DFT results

Formula, Symmetry, Case, Theory, Remark, Result
thortveitite (scandium pyrosilicate), No. 12, "magnesium incorporated on the scandium sublattice, dopant: Mg, 16.7%", PBEsol, -, net spin moment of the cell 1 μB; largest spin moment on one atom 0.199 μB
CrO₃ (chromic anhydride), No. 40, "nitrogen incorporated on the oxygen sublattice (site 1 of 3), dopant: N, 16.7%", TPSS, -, net spin moment of the cell 1 μB; largest spin moment on one atom 0.517 μB
CSiO₄, No. 109, "gallium incorporated on the carbon sublattice, dopant: Ga, 25%", LDA, -, net spin moment of the cell 1 μB; largest spin moment on one atom 0.306 μB
WMoSe₃Te, No. 156, "indium incorporated on the molybdenum sublattice (next to 6 Se), dopant: In, 25%", r²SCAN+D3(BJ), doubtful, net spin moment of the cell 0.082 μB; largest spin moment on one atom 0.029 μB
SrS2, I4/mcm, "P substituting for S, 1 in 16", r²SCAN, doubtful, net spin moment of the cell 1 μB
Al3P2As, P3m1, "neutral Cu interstitial, 24-atom cell", r²SCAN, doubtful, net spin moment of the cell 0.220 μB; largest spin moment on one atom 0.018 μB
Mg₃B₂O₆, No. 58, "neutral missing magnesium atom (site 1 of 2), 44 atoms per supercell", PBE, -, net spin moment of the cell 2 μB; largest spin moment on one atom 0.233 μB
Co2FeSi, Fm-3m, "Ge substituting for Si, 25% Ge", PBE, -, net spin moment of the cell 22.46 μB; largest spin moment on one atom 2.854 μB
In₃P₂As, No. 156, "neutral missing phosphorus atom (site 1 of 2), 24 atoms per supercell", PBEsol, "doubtful: the moment doesn't fit the electron count, so bands are partly filled on this k-mesh", net spin moment of the cell 0.776 μB; largest spin moment on one atom 0.038 μB
VNbO₄, No. 44, "fluorine incorporated on the oxygen sublattice (next to 1 Nb and 2 V), dopant: F, 25%", PBE, -, net spin moment of the cell 2.944 μB; largest spin moment on one atom 1.749 μB
alpha-magnesium dihydride, No. 136, "neutral missing magnesium atom, 48 atoms per supercell", mBJ, -, net spin moment of the cell 2 μB; largest spin moment on one atom 0.165 μB
Ga2AlPAs2, I-4m2, "neutral Ga vacancy, under +2% of biaxial strain in the (001) plane (on the ordered crystal's own axes), 30-atom cell", RPBE, "doubtful: the moment doesn't fit the electron count, so bands are partly filled on this k-mesh", net spin moment of the cell 1.196 μB; largest spin moment on one atom 0.114 μB
layered Li2MnO3, C2/m, "neutral Li vacancy (site 1 of 3), 36-atom cell", LDA, doubtful, net spin moment of the cell 0.001 μB; largest spin moment on one atom 2.390 μB
TiSi₃O₈, No. 71, "fluorine incorporated on the oxygen sublattice (site 2 of 3), 1 of 24 replaced", PBEsol+U, -, net spin moment of the cell 1 μB; largest spin moment on one atom 0.805 μB
MnSe₂O₆, No. 14, "antimony incorporated on the selenium sublattice, dopant: Sb, 25%", LDA+U, -, net spin moment of the cell 5 μB; largest spin moment on one atom 2.970 μB
InGa₃Se₃S, No. 156, "neutral indium-on-sulfur antisite defect, 32 atoms per supercell", PBE+D3(BJ), "doubtful: the moment doesn't fit the electron count, so bands are partly filled on this k-mesh", net spin moment of the cell 0.556 μB; largest spin moment on one atom 0.089 μB